Computed values

AMSET (on r²SCAN's bands) predicts that CuLaBaTe3 in Pnma has a photodiode electron mobility μn of 25.7 cm² V⁻¹ s⁻¹ and a mobility μp of holes in the photodiode material of 18.6 cm² V⁻¹ s⁻¹.
derived from AMSET without the carriers' screening of phonons (r²SCAN's bands fitted to HSE06's, with spin-orbit coupling), and from the phonons' Boltzmann equation (r²SCAN) gives AuScS2 in R-3m an n-type zT_max at 900 K with κ_lat extrapolated from 300 K of 0.631.
Boltzmann equation in the hybrid HSE06 gives Ta3NaO8 in P21/c (temperature: 300) an average lattice thermal conductivity at 300 K from the Boltzmann transport equation (HSE06) of 3.38 W/(m·K), a smallest principal value of the HSE06 BTE lattice thermal conductivity tensor at 300 K of 2.42 W/(m·K), a κL anisotropy (max/min) at 300 K from the HSE06 phonon BTE of 1.93, a mean frequency-normalised phonon linewidth at 300 K from HSE06 Boltzmann transport of 2.00 % and a κC/(κP + κC) at 300 K (phonon BTE, HSE06) of 15.76 %.
DFT-HSE06 gives EuLi2GeSe4 in I-42m (temperature: 300) a HSE06-BTE ratio of four-phonon to total scattering for heat-conducting modes at T = 300 K of 10.5 % and a HSE06 BTE mean free path Λ50 at 50% thermal conductivity accumulation at 300 K of 14.5 nm.